Simulation summary

amorphous SiO2 surface at a coverage of 4.1 F atoms per nm², surface O atom (bonded to 2 Si; 2.7 Å below the surface's top heavy atom; one of 14 alike) | HSE06 ΔSCF on r2SCAN+rVV10 geometries (remark: its lab check passed, but had no case like this; one small patch, and a learned potential made the glass; the surface is metastable, as it has a lower form) | O 1s binding energy (referenced to the vacuum level, calibrated to one measured line) 538.80 eV | O 1s core-level shift with respect to the substrate line -0.01 eV